First-principles data

At the DFT-r2SCAN level, YHfZr2N4 in R3m, rhombohedral shows a shear modulus of 155 GPa and a Young's modulus of 384 GPa.

According to r2SCAN+rVV10, Sc6SbSe4 in Cmcm, orthorhombic has a shear modulus of 39 GPa and a Young's modulus of 102 GPa.